Task: estimate the HSE06+D3(BJ) result for triclinic C14H16N2Se6 [P-1] (at a pressure of 4 GPa).
Answer: theoretical E_gap 1.33 eV

Task: estimate the DD-RSH-CAM result for tetragonal CO2 [P4_2/mnm].
Answer: theoretical E_gap 12.40 eV

Q: What does DFT (PBEsol) give for monoclinic Cu2NiSnO4 [P2/m] (+−+− spin arrangement)?
A: The theoretical E_gap is 0.22 eV.

Q: What does HSE06 hybrid DFT give for hexagonal VCo3B2 [P6/mmm]?
A: The theoretical E_gap is 0.00 eV.

Q: What does HSE06 hybrid DFT give for orthorhombic Sr2SnS3 [Immm]?
A: The theoretical E_gap is 2.11 eV.

Task: estimate the TASK result for rhombohedral Li2PbF6 [R3].
Answer: theoretical E_gap 4.76 eV

Task: estimate the HSE06 hybrid DFT result for orthorhombic FeAl2 [Fddd].
Answer: theoretical E_gap 0.77 eV

Q: What does DFT-LDA give for LaIrSiP [P4/nmm]?
A: The theoretical E_gap is 0.00 eV.